Calculated properties

r2SCAN run on RbLaO2 (R3m) finished: energy of formation = -2.85 eV per atom
PET-OMAD-S (machine-learned potential) run on Ga2BP3 (I-4m2) finished: energy of formation = -0.24 eV per atom